DFT results

## 4H-SiC (#186), hydrogen–beryllium complex (H_i–Be_Si), 4H polytype, charge 0, spin 1/2, on the quasi-cubic site of Si, about C1 symmetry, nucleus: Be with 1 H at 1.65 Å and 3 C at 1.74 to 1.93 Å, part of the defect, 1.93 Å from the atom with the most spin
HSE06 hybrid DFT results
smallest in absolute value of the three ⁹Be principal hyperfine couplings: 2.01 MHz
⁹Be hyperfine tensor principal value intermediate in absolute size: 6.96 MHz
⁹Be hyperfine tensor principal value of greatest absolute size: 7.74 MHz